With r2SCAN+D3(BJ)-ATM, we obtain for Ga$_{2}$ScAsS$_{3}$ in Cm (remark: doubtful) a static dielectric constant κ of 9.9.
With r2SCAN meta-GGA, we obtain for CsH$_{2}$N in P1 (remark: without LO-TO splitting) a highest phonon wavenumber at q = 0 (without LO–TO splitting) of 3430 cm-1.